First-principles data

Q: What does GGA-PBEsol give for antiperovskite Mn₃GaC?
A: The enthalpy of formation is -0.1 eV atom⁻¹.

Q: What does r2SCAN+rVV10 give for rammelsbergite (NiAs₂)?
A: The enthalpy of formation is -0.3 eV atom⁻¹.

Q: What does r2SCAN+U give for trigonal Bi₂MnO₆ in P-31c?
A: The enthalpy of formation is -1.4 eV atom⁻¹.

Q: What does r2SCAN+U give for trigonal CaNiTeO₆ in P312?
A: The enthalpy of formation is -1.7 eV atom⁻¹.

Q: What does r²SCAN give for tetragonal TbRu₂Ge₂ in I4/mmm?
A: The enthalpy of formation is -0.7 eV atom⁻¹.

Q: What does GGA-PBEsol give for monoclinic PdPtSi in C2/m?
A: The enthalpy of formation is -0.7 eV atom⁻¹.

Q: What does r2SCAN+rVV10 give for Al2TeS2 in I41md?
A: The enthalpy of formation is -1.0 eV atom⁻¹.

Task: estimate the r²SCAN result for tetragonal Rb₃WO₄F in I4/mcm.
Answer: enthalpy of formation -2.5 eV atom⁻¹

Q: What does r²SCAN give for tetragonal LaCu₄Al₈ in I4/mmm?
A: The enthalpy of formation is -0.3 eV atom⁻¹.

Task: estimate the r²SCAN result for tetragonal WO₃ in P4/ncc.
Answer: enthalpy of formation -2.3 eV atom⁻¹
Measurements on WO3 (P21/c) find a formation enthalpy of -844.3 kJ/mol, or -2.1877 eV/atom (298 K).

Task: estimate the r²SCAN result for ZrAu2 in I4/mmm.
Answer: enthalpy of formation -0.6 eV atom⁻¹

Q: What does r²SCAN give for orthorhombic Mo₃Ge₄Si₂ in Pnma?
A: The enthalpy of formation is -0.3 eV atom⁻¹.